Simulation summary

hybrid DFT (HSE06) run on BiInSb2Se6 in Imm2 finished: E_form = -0.08 eV per atom
r2SCAN+SOC run on ZnHgSe2 in P3m1 finished: E_form = -0.53 eV per atom
DFT (r2SCAN) run on BeCdZn2Te4 in R3m finished: E_form = -0.49 eV per atom
vdW-DF2 run on Nb4Co4Ga2BiSb in I-4 finished: E_form = -0.20 eV per atom
RPA@r2SCAN run on TiMo2Al in F-43m finished: E_form = -0.18 eV per atom
hybrid DFT (HSE06) run on HfZr3Ge2N2 in P3m1 (remark: doubtful: it includes the strain energy of another functional's geometry) finished: E_form = -1.23 eV per atom
GAM run on PbHg4Se2Te3 in R3m finished: E_form = -0.07 eV per atom
DFT (r2SCAN) run on ScCu2O4 in I41/a finished: E_form = -1.82 eV per atom
hybrid DFT (HSE06) run on Ca4AuCu in I422 finished: E_form = -0.29 eV per atom
DFT (r2SCAN) run on RbAsS2 in Cc finished: E_form = -0.78 eV per atom
DFT (LDA) run on InSbSe2 in P4/mmm (remark: doubtful) finished: E_form = -0.29 eV per atom
DFT (PBEsol) run on CaCdF4 in Pmmn, 2 + 2 superlattice finished: E_form = -3.06 eV per atom
r2SCAN-L run on Ir3Ga2B in Pmm2 finished: E_form = -0.34 eV per atom
hybrid DFT (HSE06) run on TiGaN2 in R3m finished: E_form = -0.97 eV per atom
DFT (PBEsol) run on MgTi2Au3 in P4/mmm finished: E_form = -0.46 eV per atom
WC run on Na2AlGaSe4 in I-42m finished: E_form = -0.98 eV per atom